When gaseous CrCp(CO)(NO)⁺ (doublet, cation of: carbonyl(cyclopentadienyl)(nitrosyl)chromium) is calculated with PBE0-D3(BJ)//ωB97X-D3(BJ) (remark: the quartet is spin-contaminated, so the true gap may differ much; a ground state's spin is unsure), the electronic energy of the quartet relative to the doublet is -0.06 eV. When gaseous Ni(OH)(dmamp)⁺ (doublet, cation of: (1-dimethylamino-2-methyl-2-propoxo)(hydroxo)nickel) is calculated with ωB97M-V//ωB97X-D3(BJ), the electronic energy of the quartet relative to the doublet is 0.47 eV. We ran PBE0-D3(BJ)//ωB97X-D3(BJ) on gaseous Ni(OH)(hfac)⁺ (doublet, cation of: (hexafluoroacetylacetonato)(hydroxo)nickel) (remark: a ground state's spin is unsure) and found that its electronic energy of the quartet relative to the doublet is 0.05 eV.